Simulation summary

Task: estimate the LDA result for the (001) surface of Au8Sn (I4/mmm) (6.1 Å film).
Answer: mean density of states in a window of roughly ±0.2 eV centred on EF 0.185 states/eV per atom

Q: What does PBEsol give for a neutral Co vacancy in CoAgCu3 (R3m) (35-atom cell)?
A: The average displacement of first-nearest-neighbor atoms away from the defect site is 0.015 Å and the displacement d_max of the most displaced host atom is 0.112 Å.